DFT results

reaction ScCp2Cl* → ScCp2* + Cl* on Sc/Si-terminated ScSi(010) (axes c < a < b) by rev-vdW-DF2 => Sc-Cl bond length in the transition state (breaking bond) 3.53 Å, absolute value of the transition-state imaginary frequency, frozen slab 69 cm⁻¹, net adsorbate charge at the transition state from Bader analysis -0.95 e, ZPE difference between transition state and initial state -0.02 eV